Simulation summary

* K2IrF6 [P-3m1]: r2SCAN+D3(BJ)-ATM net magnetic moment μ 0.11 μB per atom
* Pd3PtNiSi5 [P4mm, #99]: PET-OMat-S (machine-learned potential) E_f -0.26 eV/atom